{"compound": "MgCaS2", "space_group": "R-3m", "method": "the study of doping limits (r2SCAN+rVV10, against HSE06's band edges)", "depth of the n-type pinning level below the bottom of the conduction band [eV]": 0.16, "lowest Fermi level attainable by p-type doping, referenced to the VBM [eV]": -0.26, "larger of the n-type and p-type doping limits [eV]": 0.16}
{"compound": "(100)-oriented Zr6ScN8 surface", "space_group": "Fm-3m", "method": "PET-MAD, on structures that it relaxed and DFT didn't", "remark": "on the ScZr2N4 side of (100), with the saddle 1.09 eV below the gas", "activation energy for dissociative chemisorption of H2O(g) (ML potential energies and geometries) [eV]": 0.00}
{"compound": "MoSc7La8O24", "space_group": "P-1", "method": "HSE06", "net magnetization [μB per atom]": 0.00}
{"compound": "Sm3ErO6", "space_group": "Ia-3", "method": "r2SCAN", "mean atomic volume [Å³/atom]": 15.8}
{"compound": "Cu3Sm3Sb4", "space_group": "I-43d", "system": "point defect Cl_i", "method": "a hydrogen-like model (on r2SCAN's band mass)", "remark": "a hydrogen-like estimate; 4f levels left out", "position of the defect's donor level below E_CBM [eV]": 0.00, "deepest defect energy level (above the VBM or below the CBM, whichever is closer) [eV]": 0.00}
{"compound": "Ga2Sm5Te2", "space_group": "Cmce", "method": "r2SCAN", "shear modulus [GPa]": 30, "Young's modulus [GPa]": 78}
{"compound": "BaPdP2O7", "space_group": "Pnma", "system": "(101) surface", "method": "r2SCAN", "specific surface energy [J/m2]": 0.70}
{"compound": "BaTe2O6", "space_group": "Cmcm", "system": "(110) surface", "method": "HSE06, as a correction to r2SCAN+rVV10", "ionisation energy calculated with HSE06 [eV]": 6.57, "EA (HSE06) [eV]": 3.15}
{"compound": "(010)-oriented GaHf3N surface", "space_group": "Cmcm", "method": "r2SCAN", "specific surface energy [J/m2]": 2.23}
{"compound": "Ag2MgSiS4", "space_group": "Pmn21", "method": "r2SCAN", "theoretical density [g/cm^3]": 3.81, "formation energy ΔEcp relative to the most competing phases [meV atom⁻¹]": 11, "cohesive energy (E_coh) [eV atom⁻¹]": 3.76}
{"compound": "Li2GeS3", "space_group": "Cmc21", "method": "r2SCAN", "bulk modulus B [GPa]": 37}
{"compound": "ZnMg2Sc", "space_group": "I4/mmm", "method": "r2SCAN", "mean atomic volume [Å³/atom]": 20.2}
{"compound": "(210)-oriented Zn3CdSe4 surface", "space_group": "P-43m", "method": "r2SCAN", "specific surface energy [J/m2]": 0.51}
{"compound": "Ho5ZnIn4", "space_group": "P4/mmm", "system": "(105) surface", "method": "r2SCAN", "electron work function [eV]": 3.81}
{"compound": "Na3Sr2TaO6", "space_group": "C2/m", "method": "r2SCAN", "bulk modulus B [GPa]": 71}
{"compound": "PtSe", "space_group": "P4_2/mmc", "method": "r2SCAN", "mean atomic volume [Å³/atom]": 21.6}
{"compound": "Al3FeSi2", "space_group": "Pbcn", "system": "point defect B_i", "method": "r2SCAN", "binding energy of a single interstitial B atom [eV]": -1.03, "relaxation volume of one B interstitial [Å3]": 5.0, "Δμ_tot of the cell upon incorporation of a single B atom [μB]": 0.00}
{"compound": "Sn3Hf5B", "space_group": "P6_3/mcm", "method": "r2SCAN", "ΔHf [eV atom⁻¹]": -0.59}
{"compound": "WDySrKO6", "space_group": "F-43m", "method": "r2SCAN+rVV10", "mean atomic volume [Å³/atom]": 14.1}
{"compound": "Mg2AsN3", "space_group": "Cmc2_1", "system": "point defect Li_i", "method": "r2SCAN, against HSE06's band edges", "position of the defect's donor level below E_CBM [eV]": 0.53, "EA − EV [eV]": 3.58, "deepest defect energy level (above the VBM or below the CBM, whichever is closer) [eV]": 0.53}
{"compound": "Ba3ZrO5", "space_group": "I4/mcm", "method": "r2SCAN+rVV10", "mean atomic volume [Å³/atom]": 18.4}
{"compound": "arsenopyrite-type FeAsSe", "method": "r2SCAN+rVV10", "mean atomic volume [Å³/atom]": 15.5}
{"compound": "CuGeAsS", "space_group": "R3m", "method": "HSE06", "calculated energy band gap [eV]": 0.39}
{"compound": "Mg2HgTe3", "space_group": "Cc", "method": "a fit to the RPA's screening (on r2SCAN's bands)", "reciprocal screening length [Å⁻¹]": 1.09}
{"compound": "(20-21)-oriented Co4FeTh surface", "space_group": "P-6m2", "method": "r2SCAN", "specific surface energy [J/m2]": 1.99}
{"compound": "NaB3", "space_group": "P4/mbm", "system": "point defect Rh_Na", "method": "the study of a defect (r2SCAN, against HSE06's band edges)", "defect formation energy at mid-gap under the most favorable growth conditions [eV]": 2.24, "defect formation energy at mid-gap on the lowest-energy site under the most favorable growth conditions [eV]": 2.24}
{"compound": "CdNaRbO2", "space_group": "I-4m2", "method": "HSE06", "calculated energy band gap [eV]": 2.33}
{"compound": "FeIrO4", "space_group": "I41md", "method": "HSE06", "maximum local magnetic moment [μB]": 3.96, "magnetic polarization J [T]": 0.00}
{"compound": "AlGaAsP", "space_group": "R3m", "method": "HSE06", "calculated energy band gap [eV]": 1.94}
{"compound": "Co4Ta2O9", "space_group": "P-3c1", "method": "r2SCAN", "mean atomic volume [Å³/atom]": 10.8}
{"compound": "Ni2Co", "space_group": "Immm", "system": "point defect N_i", "method": "r2SCAN", "binding energy of a single interstitial N atom [eV]": -0.97, "relaxation volume of one N interstitial [Å3]": 7.2, "Δμ_tot of the cell upon incorporation of a single N atom [μB]": -1.3}
{"compound": "VBaCsSe4", "space_group": "P2_1/m", "method": "r2SCAN+rVV10", "net magnetization [μB per atom]": 0.00}